Calculated properties

1. SiH$_{3}$SiHSiH$_{3}$ adsorbed on the (110) facet of Mo$_{5}$Si$_{3}$ with Si as the terminating layer: rev-vdW-DF2 shortest bond from adsorbate Si to surface Mo 2.52 Å, shortest bond from adsorbate Si to surface Si 2.60 Å, shortest bond from adsorbate H to surface Mo 1.75 Å, longest Si-H bond length within the adsorbate 1.87 Å, longest Si-Si bond length within the adsorbate 2.56 Å